First-principles data

crystal & symmetry & system & theory & remark & result \\
\hline
SbAgSe2 & R-3m & - & DFT (LDA) & - & density of states N(E) averaged over approximately EF ± 0.4 eV 0.189 states/eV per atom \\
HgCd5SeTe5 & P3m1 & neutral interstitial Te, 36-atom host supercell, chemical potentials taken from the elemental phases & r2SCAN+rVV10 & doubtful: it includes the strain energy of another functional's geometry & ΔEf 1.02 eV \\
InGa5Sb6 & R3 & neutral Sb interstitial, 24-atom cell & DFT (r2SCAN) & - & maximum host-atom displacement 2.203 Å \\
SnRhLu & P31m & substitutional Ag impurity at the Rh site (next to 6 Lu and 3 Sn), 1/9 substitution & DFT (r2SCAN) & - & density of states N(E) averaged over approximately EF ± 0.4 eV 0.433 states/eV per atom \\
Sr2CaAu & Pnma & (010) surface, 15.5 Å film & hybrid DFT (HSE06) & - & calculated band gap 0.00 eV \\
Ag2TeI6 & - & substitutional Bi impurity at the Te site in a sheet, 1/4 substitution & DFT (r2SCAN) & - & E_vac − EF 6.13 eV \\
R-niobium pentoxide(010) surface & C2/m & 5.7 Å thick film & hybrid DFT (HSE06) & - & mean nearest-neighbour distance 1.825 Å; separation of the film's two opposite outermost atomic planes 5.114 Å; separation of the closest pair of atoms 1.763 Å \\
IrTiSi & Pnma & neutral Si-site vacancy, 24-atom host supercell, chemical potentials taken from the elemental phases & revTPSS & doubtful: it includes the strain energy of another functional's geometry & ΔEf 3.92 eV \\
V4SrO10 & P-1 & substitutional Ni impurity at the vanadium site (site 3 of 4), 1/8 substitution & hybrid DFT (HSE06) & - & calculated E_gap (HOMO-LUMO) 1.912 eV; net spin magnetisation per cell 5 Bohr magnetons; maximum atom-resolved spin moment 1.737 Bohr magnetons \\
In4FeTi7N4 & P-3m1 & middle dopant pair & PBEsol+DMFT & - & maximum long-time d-shell magnetic moment in the paramagnetic phase 1.784 Bohr magnetons; instantaneous d-shell moment (maximum over sites) 2.330 Bohr magnetons \\
AlPd3Ni3Ti5 & Imm2 & - & DFT (r2SCAN) & - & mean interatomic distance between palladium and its 13 nearest neighbouring atoms 2.770 Å \\
NpYSb2 & P4/mmm & - & DFT (r2SCAN) & doubtful & Voigt–Reuss–Hill shear modulus 36.88 GPa; E_VRH 91.70 GPa; stiffness matrix element C11 107.1 GPa; stiffness matrix element C12 59.39 GPa; stiffness matrix element C13 12.30 GPa; stiffness matrix element C33 153.4 GPa \\
Ag3Pt(11-20) surface & R-3m & 5.6 Å thick film & WC & - & density of states N(E) averaged over approximately EF ± 0.2 eV 0.412 states/eV per atom \\
GaBN2(11-20) surface & P3m1 & 4.3 Å thick film & mTASK & - & calculated band gap 2.87 eV \\
Sr8Mg4In12Al15Cd & I-4m2 & - & DFT (r2SCAN) & - & density of states N(E) averaged over approximately EF ± 0.4 eV 0.248 states/eV per atom \\
Zn4PtPd12La6 & Amm2 & middle dopant pair & DFT (r2SCAN) & - & density of states N(E) averaged over approximately EF ± 0.4 eV 0.382 states/eV per atom; pair association energy (negative favors association) 0.603 eV \\